MnCu3Te4 in P-43m was studied in DFT (PBEsol), where its density of electronic states g(E) within roughly 0.2 eV on either side of the Fermi level equals 0.513 states/eV per atom, its spin polarization near EF equals 31.16 %, its largest on-site spin moment equals 2.880 μB, its E_MCA/V (easy axis positive) equals 0.001 MJ/m³, its μ_orb of the most magnetic element equals 0.089 μB and its Hill-averaged shear modulus GH equals 14.58 GPa. InGaS3 in P63/mmc was studied in DFT (PBEsol), where its formation energy equals -0.5 eV/atom. Within TASK, ZnCdGeSe4 in I-4 ((001) in-plane biaxial strain of -3%) is found to have an electron effective mass of 0.25 m0. RbLiSnF6 in P312 was studied in DFT (PBEsol) (remark: doubtful), where its harmonic mean of the directional hole effective masses equals 8.329 m0.